compound, space group, case, theory, remark, electron affinity (EA) [eV]
dittmarite-type KH2NiPO5, -, "(100) face, t_film = 5.5 Å", HSE06, -, 2.24
WSTe, R3m, "2D sheet, 2L", HISS, doubtful, 2.89
ScIn3AlN5, Imm2, "(100) face, t_film = 3.4 Å", LDA, -, 3.75
InAl2As3, Pmn2_1, "(010) face, t_film = 12.4 Å", r2SCAN, -, 3.94
ordered ZnS0.8Se0.2, I-4m2, "(100) face, t_film = 3.8 Å", r2SCAN, -, 3.01
CuC4N2H4Cl2, -, "mercury atom occupying a copper lattice site in a sheet, 1 of 4 replaced", SCAN+rVV10, -, 4.72
SnPt2Se6, -, "lead atom occupying a tin lattice site in a sheet, 1 of 4 replaced", r2SCAN-L, -, 4.56
MgF2, -, "(110) thin film, ca. 10 Å thick, outermost fluorine exchanged for chlorine", LDA, -, 4.05